DFT results

SbVC₂ [R3m]
functional: PBE+D2
remark: doubtful: the gap is so narrow that the bands may be crossed or inverted
computed minimum direct band gap: 0.738 eV

NbWMo₂S₈ [P1], neutral S vacancy (V_S) (site 1 of 8), 24-site supercell
functional: r2SCAN+rVV10
N(E) within ~0.4 eV of E_F: 0.270 states/eV per atom

TaMoS4 [Pmmn]
functional: r2SCAN+D3(BJ)
N(E) within ~0.4 eV of E_F: 0.384 states/eV per atom

MoRu [P6̄m2], (112̄0) facet, 8.2-Å-thick slab
functional: PET-OMAD-S (machine-learned potential)
E_surf: 2.9 J/m²

Ti2CN [R-3m], Mn substituting for Ti, 1 in 14
functional: PET-OMat-S (machine-learned potential)
substitutional energy: 2.9 eV

SrCa₂F₆ [I4/mmm], neutral F vacancy (V_F) (10-fold site), 36-site supercell
functional: r²SCAN
computed max. energy gap near E_F: 5.841 eV
computed energy gap between occupied and unoccupied states: 1.041 eV

Nb₂CN [Imm2], neutral Nb vacancy (V_Nb), 32-site supercell
functional: GGA-PBE
mean radial shift ⟨Δr⟩ of the defect's first neighbours (negative if inward): 0.154 angstrom
maximum host-atom displacement: 0.195 angstrom

NaCrSe₂ [R3̄m], Pt substitutional on Cr (Pt_Cr), 25% Pt doping
functional: GGA-PBEsol
remark: doubtful: the moment doesn't fit the electron count, so bands are partly filled on this k-mesh
net spin magnetization integrated over the cell: 8.47 Bohr magnetons
highest spin magnetic moment among all atomic sites: 2.914 Bohr magnetons

K₆MnCl₈ [Fm3̄m]
functional: r²SCAN
computed band gap: 4.0 eV

Ga₃NPAs [Cm], (010) facet, 3.7-Å-thick slab
functional: vdW-DF-cx
remark: doubtful: it includes the strain energy of another functional's geometry
E_surf: 0.7 J/m²

TiTaSi₂ [P6̄m2], neutral Ta vacancy (V_Ta), 36-site supercell
functional: GGA-PBEsol
mean radial shift ⟨Δr⟩ of the defect's first neighbours (negative if inward): -0.096 angstrom
maximum host-atom displacement: 0.148 angstrom

In₃P₂As [Imm2]
functional: PET-MAD-S 1.6+D3(BJ) (machine-learned potential)
bulk elastic modulus: 64 GPa